Simulation summary

When a (001) film of Sc2AlN3 (about 13 Å thick, with Ga for the outermost Sc) is calculated with DFT (PBE), the electron affinity is 4.4 eV.
We ran DFT-LDA on a (001)-oriented slab of LiF (~10 Å thick, outermost Li replaced by Ag) and found that its ionization energy is 5.2 eV.
We ran MACE-MPA-0 (machine-learned potential) on the neutral point defect Mo<sub>Al</sub> in AlMoTi<sub>2</sub> (space group Fm-3m) (32-atom cell, μ<sub>i</sub> = μ<sub>i</sub>(pure element)) and found that its energy of formation is 1.0 eV.
We ran DFT (PBEsol) on PtReS<sub>2</sub>Te<sub>2</sub> (space group Imm2) and found that its volume is 23 Å^3/atom.
Measurements on CdS (P63mc) find a bulk modulus of 64.3 GPa. When greenockite (CdS) is calculated with Stillinger-Weber (force field), the compression modulus is 61 GPa.
We ran PET-OMat-S (machine-learned potential) on the neutral point defect S<sub>i</sub> in Janus PtSSe (27-atom cell, μ<sub>i</sub> = μ<sub>i</sub>(pure element)) (remark: doubtful: it includes the strain energy of another functional's geometry) and found that its energy of formation is 3.4 eV.
We ran DFT-LDA on La3LuO6 (space group Cm) and found that its m<sub>e</sub>* is 1.40 m0.
We ran DFT (PBEsol) on Zr<sub>2</sub>NdLaO<sub>7</sub> (space group Imma) and found that its mass density is 6.316 g/cm3, its mean nearest-neighbour distance is 2.147 Å, its a-axis lattice constant is 7.542 Å, its unit cell dimension b is 7.545 Å, its lattice parameter c is 10.67 Å and its average distance between Nd and its 8 nearest neighbours is 2.503 Å.
We ran DFT (PBEsol) on Ni<sub>2</sub>Pd<sub>4</sub>Si<sub>3</sub> (space group Amm2) and found that its calculated E<sub>gap</sub> is 0.0 eV.
When the (110) surface of BaCaSi4 (space group C2221) (13.0 Å film) is calculated with BLYP, the work function φ is 2.4 eV.
We ran PBE+D3(BJ) on SnSi<sub>2</sub>CGe<sub>2</sub> (space group Cm) and found that its near-Fermi-level density of states (DOS, window half-width ≈ 0.2 eV) is 0.167 states/eV per atom.
When ordered Zr<sub>0.5</sub>Ti<sub>0.5</sub>N (space group R-3m) is calculated with DFT (PBE), the near-Fermi-level density of states (DOS, window half-width ≈ 0.2 eV) is 0.364 states/eV per atom.
We ran DFT (PBEsol) on the (010) surface of AlGa2B3N6 (space group Cm) (8.6 Å film) (remark: doubtful: the cells may differ in a second way, such as a distortion that only some of them made, so their differences needn't come from the stated change) and found that its ionization energy is 5.3 eV.
When the MoHfSi(010) surface (space group Pnma) (6.9 Å thick) is calculated with DFT (PBEsol), the near-Fermi-level density of states (DOS, window half-width ≈ 0.2 eV) is 0.591 states/eV per atom.
We ran revPBE+D3(BJ) on a sheet of Ga2TeSe (space group R3m) (1 layer) and found that its reciprocal of the direction-averaged inverse hole effective mass is 0.195 m0.
When the point defect P<sub>S</sub> in WS<sub>2</sub> (space group P6<sub>3</sub>/mmc) (1/16 substitution) is calculated with PBE+D3(BJ), the a-axis lattice constant is 3.165 Å, the lattice parameter c is 11.95 Å, the average bond length at the dopant site (3 nearest neighbors) is 2.417 Å and the relative change in mean atomic volume is -0.818 %.
When ordered ZrSe<sub>1.5</sub>S<sub>0.5</sub> (space group Cm) is calculated with revTPSS (remark: doubtful: it includes the strain energy of another functional's geometry), the E<sub>form</sub> is -1.4 eV atom⁻¹.
We ran DFT (PBE) on TiWMoHfO<sub>8</sub> (space group Pmmm) and found that its total magnetic moment per atom is 0.2 μB per atom.
We ran DFT (PBEsol) on a sheet of W3Te5Se and found that its mean 2D Young's modulus is 98.93 N/m.
Experimentally, the (110) surface of CdTe (F-43m) has an ionisation energy of 5.79 eV (single crystal, (110) face, 1x1 surface). We ran PBE0@PBE on the sphalerite-type CdTe(110) surface (11.7 Å thick) and found that its ionization energy is 6.1 eV.
We ran DFT (PBEsol) on the B1 ZrN(001) surface (13.8 Å thick) (remark: doubtful: it includes the strain energy of another functional's geometry) and found that its γ<sub>surf</sub> is 1.6 J/m2.
When an atomically thin sheet of BiSbS<sub>3</sub> (space group R3m) (2-layer-thick film) is calculated with DFT-LDA (remark: doubtful), the electron affinity is 5.6 eV.
When ScIn3O6 (space group R32) is calculated with DFT (PBEsol), the calculated E<sub>gap</sub> is 2.1 eV.
When the point defect Hg<sub>Ga</sub> in GaInCu<sub>2</sub>Se<sub>4</sub> (space group I-4) (1/4 substitution) is calculated with PW91, the calculated E<sub>gap</sub> (HOMO-LUMO) is 0.000 eV.
When the neutral point defect Va<sub>In</sub> (site 2 of 2) in AlGaInSb<sub>3</sub> (space group P1) (supercell size: 24 atoms) is calculated with DFT-LDA, the calculated E<sub>gap</sub> (HOMO-LUMO) is 0.000 eV.
When the AlAg(001) surface (space group I4<sub>1</sub>/amd) (12.5 Å thick) is calculated with DFT (PBE) (remark: doubtful), the near-Fermi-level density of states (DOS, window half-width ≈ 0.2 eV) is 0.452 states/eV per atom.
When the neutral point defect Va<sub>Sb</sub> in AlSb (space group I-4m2) (in-plane strain: +1.6% biaxial, plane: (001), cell size: 54 atoms, μ_Al at the Al-rich limit) is calculated with r2SCAN+rVV10 (remark: doubtful: it includes the strain energy of another functional's geometry), the energy of formation is 3.6 eV.
When the Al<sub>3</sub>GaPAs<sub>3</sub>(010) surface (space group Cm) (10.0 Å thick) is calculated with DFT (PBE), the ionization energy is 5.3 eV.
We ran DFT-LDA on the alpha-NiS(11-20) surface (6.8 Å thick) and found that its work function φ is 5.0 eV.
When MgCd4HgSe4S2 (space group Cm) is calculated with LAK, the m<sub>e</sub>* is 0.15 m0.
We ran DFT-LDA on the (110) surface of KAlTi2O6 (space group Amm2) (6.4 Å film) (remark: doubtful: it includes the strain energy of another functional's geometry) and found that its γ<sub>surf</sub> is 1.3 J/m2.
We ran r2SCAN+D3(BJ) on WSeTe (space group P-3m1) and found that its calculated minimum vertical band gap is 0.811 eV.